## LaSc3Ge2 (P4/nmm)
r2SCAN meta-GGA results
shear modulus: 47 GPa
Young's modulus E: 114 GPa

## Be₁₁PtSe₁₂ (Pmna)
r2SCANh results
magnetic moment: 0.00 μB/atom

## GeO₆Sn₂ (P4₂/mnm)
the study of doping limits (r2SCAN, against HSE06's band edges) results
p-type doping limit above the VBM: 0.73 eV
n-type Fermi-level limit below EC: -2.00 eV

## Ge₂₄ReTa₁₁ (C222)
r2SCAN meta-GGA results
shear modulus: 118 GPa
Young's modulus E: 286 GPa